- thermal ALD of Cu on Cu(111) from [Cu(iPr-amd)]2, then N₂O, doses: 10 Pa for 2 s then 100 Pa for 10 s, with 5 s purges, iPr-amd: N,N'-diisopropylacetamidinate: a mean-field microkinetic model on r²SCAN+rVV10//rev-vdW-DF2 (worse than guessing on published processes) (remark: this model missed its lab check; the precursor already loosens a ligand as it lands; the model has no sink for the precursor's carbon, so any that stays limits growth; saturation is unsure, as dense layers rebuild the surface; unlimited, CVD-like growth from an endless supply of gas, with solid C favoured) net growth per cycle (GPC) of Cu at 300 °C 94000 atoms/nm², net growth per cycle (GPC) of Cu at 400 °C 200000 atoms/nm²